{"compound": "Ag2HgGeSeS3", "space_group": "Cm", "system": "holes", "method": "r²SCAN+SOC", "remark": "The undoped crystal's own electrons and holes change the coefficient by 10 μV/K or more up to 10¹⁹ per cm³ at 600 K and up to 10²⁰ at 900 K, and the second set's often at heavier doping and lower temperature too. Those values, of which some even have their sign reversed, hang on the gap, and on giving electrons and holes the same relaxation time. r2SCAN usually makes a gap too narrow. HSE06 gives these bands a gap of 1.04 eV", "Seebeck coefficient at 300 K (doping 1e+18 per cm³) [μV/K]": 624, "Seebeck coefficient at 300 K (doping 1e+19 per cm³) [μV/K]": 427, "Seebeck coefficient at 300 K (doping 1e+20 per cm³) [μV/K]": 239, "Seebeck coefficient at 300 K (doping 1e+21 per cm³) [μV/K]": 81}
{"compound": "tetragonal As4 Ge1 Si1 Zn2", "space_group": "I4̄", "system": "electrons as charge carriers", "method": "r²SCAN+SOC", "remark": "The undoped crystal's own electrons and holes change the coefficient by 10 μV/K or more up to 10¹⁸ per cm³ at 900 K, and the second set's often at heavier doping and lower temperature too. Those values hang on the gap, and on giving electrons and holes the same relaxation time. r2SCAN usually makes a gap too narrow. HSE06 gives these bands a gap of 1.34 eV", "highest power factor over relaxation time (with a coefficient of at least 100 microvolt per K, 300 K) [×10¹⁰ W/(m K² s)]": 4.4, "highest power factor over relaxation time (with a coefficient of at least 100 microvolt per K, 600 K) [×10¹⁰ W/(m K² s)]": 22, "highest power factor over relaxation time (with a coefficient of at least 100 microvolt per K, 900 K) [×10¹⁰ W/(m K² s)]": 51}
{"compound": "tetragonal tantalum oxide phosphate", "method": "r²SCAN", "formation energy [eV/atom]": -2.79}
{"compound": "delta-TaN", "space_group": "Fm-3m", "method": "r²SCAN", "remark": "has imaginary modes; without LO-TO splitting", "highest zone-center phonon frequency [cm-1]": 395}
{"compound": "tetragonal Ga3 Ir1", "space_group": "P4₂/mnm", "method": "r²SCAN+SOC", "remark": "The undoped crystal's own electrons and holes change the coefficient by 10 μV/K or more up to 10²⁰ per cm³ at 300 K, up to 10²⁰ at 600 K and up to 10²¹ at 900 K, and the second set's often at heavier doping and lower temperature too. Those values, of which some even have their sign reversed, hang on the gap, and on giving electrons and holes the same relaxation time. HSE06 gives these bands no gap", "undoped carriers of each sign (300 K) [per cm³]": 1.3e+19, "undoped carriers of each sign (600 K) [per cm³]": 5.4e+19, "undoped carriers of each sign (900 K) [per cm³]": 1.3e+20}
{"compound": "rhombohedral S2 Sm1 Tl1", "space_group": "R3̄m", "system": "hole-type charge carriers", "method": "HSE", "Seebeck coefficient at 300 K (doping 1e+18 per cm³) [μV/K]": 358, "Seebeck coefficient at 300 K (doping 1e+19 per cm³) [μV/K]": 173, "Seebeck coefficient at 300 K (doping 1e+20 per cm³) [μV/K]": 51}
{"compound": "monoclinic B1 Cu1 S1 Se1", "space_group": "Cc", "method": "r²SCAN", "static dielectric constant": 9.6}
{"compound": "monoclinic Mg1 O6 Si2 V1", "space_group": "C2/c", "system": "T/K = 300", "method": "r²SCAN+U", "cubic forces at classical thermal displacements percent of harmonic": 13, "four phonon percent of heat carrying phonons scattering": 9, "tunnelling percent of conductivity": 7}
{"compound": "monoclinic Au1 Sc1 Se3 Sr1", "space_group": "P2₁/m", "system": "hole-type charge carriers", "method": "r²SCAN+SOC", "remark": "The undoped crystal's own electrons and holes change the coefficient by 10 μV/K or more up to 10¹⁹ per cm³ at 300 K, up to 10²⁰ at 600 K and up to 10²⁰ at 900 K, and the second set's often at heavier doping and lower temperature too. Those values, of which some even have their sign reversed, hang on the gap, and on giving electrons and holes the same relaxation time. r2SCAN usually makes a gap too narrow. HSE06 gives these bands a gap of 0.50 eV", "Seebeck coefficient at 900 K (doping 1e+18 per cm³) [μV/K]": -18, "Seebeck coefficient at 900 K (doping 1e+19 per cm³) [μV/K]": -5, "Seebeck coefficient at 900 K (doping 1e+20 per cm³) [μV/K]": 91, "Seebeck coefficient at 900 K (doping 1e+21 per cm³) [μV/K]": 43}
{"compound": "monoclinic As1 Bi3 S6", "space_group": "P2₁/m", "method": "r²SCAN+rVV10", "remark": "has imaginary modes", "most imaginary phonon frequency [cm-1]": -67, "highest phonon frequency [cm-1]": 366, "highest longitudinal phonon frequency at gamma [cm-1]": 366}
{"compound": "cubic Co1 Fe12 Ge3", "space_group": "Pm3̄m", "method": "r²SCAN", "remark": "without LO-TO splitting", "highest zone-center phonon frequency [cm-1]": 303}
{"compound": "MgGaAlSe4", "space_group": "I-4", "system": "electrons", "method": "r²SCAN+SOC", "Seebeck coefficient at 900 K (doping 1e+18 per cm³) [μV/K]": -608, "Seebeck coefficient at 900 K (doping 1e+19 per cm³) [μV/K]": -415, "Seebeck coefficient at 900 K (doping 1e+20 per cm³) [μV/K]": -248, "Seebeck coefficient at 900 K (doping 1e+21 per cm³) [μV/K]": -126}